## AgScTe2 [P-421m]
r2SCAN+rVV10 results
stiffness coefficient c11: 77.0 GPa
stiffness coefficient c12: 38.4 GPa
stiffness coefficient c13: 46.7 GPa
stiffness coefficient c33: 72.9 GPa
stiffness coefficient c44: 31.9 GPa
stiffness coefficient c66: 37.4 GPa

## BaSrSiS4 [P21/m]
r2SCAN+rVV10 results
stiffness coefficient c11: 63.0 GPa
stiffness coefficient c12: 17.9 GPa
stiffness coefficient c13: 32.7 GPa
stiffness coefficient c22: 73.6 GPa
stiffness coefficient c23: 20.9 GPa
stiffness coefficient c33: 82.7 GPa

## tin selenide Sn3Se4 [C2/m, no. 12]
r2SCAN+rVV10 results
stiffness coefficient c44: 13.6 GPa
stiffness coefficient c55: 19.3 GPa
stiffness coefficient c66: 14.2 GPa
stiffness coefficient c15: 0.3 GPa
stiffness coefficient c25: -1.1 GPa
stiffness coefficient c35: 9.4 GPa

## CaAl2SiO6 [C2/c]
r2SCAN results
stiffness coefficient c46: -7.7 GPa

## MgV2O4 [C2/c]
r2SCAN+U results
stiffness coefficient c44: 93.4 GPa
stiffness coefficient c55: 87.2 GPa
stiffness coefficient c66: 105 GPa
stiffness coefficient c15: 5.9 GPa
stiffness coefficient c25: 3.5 GPa
stiffness coefficient c35: 1.6 GPa

## C7H15NO3 [P2_1, no. 4]
r2SCAN+rVV10 results
stiffness coefficient c46: 2.6 GPa

## Ca2BiSbO6 [R-3]
r2SCAN results
stiffness coefficient c15: -12.8 GPa

## Zr2NiPdCu2Ga2 [P-4m2, no. 115]
r2SCAN results
stiffness coefficient c11: 209 GPa
stiffness coefficient c12: 111 GPa
stiffness coefficient c13: 141 GPa
stiffness coefficient c33: 175 GPa
stiffness coefficient c44: 50.6 GPa
stiffness coefficient c66: 22.3 GPa

## Mn2AgAu8 intermetallic [C2/m, no. 12]
r2SCAN results
stiffness coefficient c44: 42.8 GPa
stiffness coefficient c55: 21.7 GPa
stiffness coefficient c66: 43.3 GPa
stiffness coefficient c15: -3.2 GPa
stiffness coefficient c25: 3.3 GPa
stiffness coefficient c35: 1.5 GPa

## magnesium zinc silicide Mg2ZnSi2 [P-1, no. 2]
r2SCAN results
stiffness coefficient c11: 136 GPa
stiffness coefficient c12: 47.4 GPa
stiffness coefficient c13: 34.6 GPa
stiffness coefficient c22: 96.5 GPa
stiffness coefficient c23: 52.5 GPa
stiffness coefficient c33: 148 GPa

## Hf2ZrNiPd3As4 [Pm, no. 6]
r2SCAN results
stiffness coefficient c11: 183 GPa
stiffness coefficient c12: 106 GPa
stiffness coefficient c13: 92.3 GPa
stiffness coefficient c22: 213 GPa
stiffness coefficient c23: 113 GPa
stiffness coefficient c33: 242 GPa

## BaMg3Ge2 [C2/m]
r2SCAN results
stiffness coefficient c44: 42.3 GPa
stiffness coefficient c55: 30.0 GPa
stiffness coefficient c66: 31.4 GPa
stiffness coefficient c15: -0.4 GPa
stiffness coefficient c25: -5.4 GPa
stiffness coefficient c35: -1.4 GPa

## palladium rhodium telluride PdRh2Te4 [C2/m, no. 12]
r2SCAN results
stiffness coefficient c11: 103 GPa
stiffness coefficient c12: 56.9 GPa
stiffness coefficient c13: 52.8 GPa
stiffness coefficient c22: 148 GPa
stiffness coefficient c23: 75.6 GPa
stiffness coefficient c33: 122 GPa

## cesium praseodymium osmium iodide Cs4Pr6OsI13 [C2/m, no. 12]
r2SCAN+rVV10 results
stiffness coefficient c11: 29.1 GPa
stiffness coefficient c12: 13.1 GPa
stiffness coefficient c13: 11.0 GPa
stiffness coefficient c22: 22.6 GPa
stiffness coefficient c23: 15.6 GPa
stiffness coefficient c33: 30.1 GPa

## magnesium cobalt phosphide MgCoP [P4/nmm, no. 129]
r2SCAN results
stiffness coefficient c11: 215 GPa
stiffness coefficient c12: 53.1 GPa
stiffness coefficient c13: 74.8 GPa
stiffness coefficient c33: 213 GPa
stiffness coefficient c44: 75.1 GPa
stiffness coefficient c66: 75.6 GPa

## Sn4Sb3Te [Cmmm]
r2SCAN+rVV10 results
stiffness coefficient c44: 16.0 GPa
stiffness coefficient c55: 52.8 GPa
stiffness coefficient c66: 17.3 GPa

## AgAuF4 [Fddd]
r2SCAN results
stiffness coefficient c11: 118 GPa
stiffness coefficient c12: 33.8 GPa
stiffness coefficient c13: 29.8 GPa
stiffness coefficient c22: 41.1 GPa
stiffness coefficient c23: 22.8 GPa
stiffness coefficient c33: 46.7 GPa

## Zn2P4O12·8H2O [P-1, no. 2]
r2SCAN results
stiffness coefficient c11: 74.6 GPa
stiffness coefficient c12: 27.7 GPa
stiffness coefficient c13: 20.9 GPa
stiffness coefficient c22: 59.1 GPa
stiffness coefficient c23: 33.3 GPa
stiffness coefficient c33: 55.2 GPa

## Ca2Mg7 intermetallic [R-3m, no. 166]
r2SCAN results
stiffness coefficient c11: 64.2 GPa
stiffness coefficient c12: 18.5 GPa
stiffness coefficient c13: 13.7 GPa
stiffness coefficient c33: 73.8 GPa
stiffness coefficient c44: 23.5 GPa
stiffness coefficient c14: 2.5 GPa

## Sr2NiRuGa6 [C2/m]
r2SCAN results
stiffness coefficient c46: -27.0 GPa

## calcium silver fluoride CaAg3F6 [Cmmm, no. 65]
r2SCAN results
remark: elastically unstable
stiffness coefficient c44: 14.4 GPa
stiffness coefficient c55: -7.0 GPa
stiffness coefficient c66: 11.1 GPa

## La4RhO7 [C2/m]
r2SCAN results
stiffness coefficient c11: 235 GPa
stiffness coefficient c12: 122 GPa
stiffness coefficient c13: 87.2 GPa
stiffness coefficient c22: 268 GPa
stiffness coefficient c23: 71.4 GPa
stiffness coefficient c33: 145 GPa

## yttrium nickel aluminum germanide Y4Ni2AlGe4 [C2/m, no. 12]
r2SCAN results
stiffness coefficient c46: 6.9 GPa

## PbIBr [Pnma]
r2SCAN+rVV10 results
stiffness coefficient c11: 31.6 GPa
stiffness coefficient c12: 12.7 GPa
stiffness coefficient c13: 10.2 GPa
stiffness coefficient c22: 38.3 GPa
stiffness coefficient c23: 18.9 GPa
stiffness coefficient c33: 25.9 GPa